First-principles data

Ca₃SnI₈ in P3m1, #156 was studied in rev-vdW-DF2, where its volume equals 40 Å3/atom.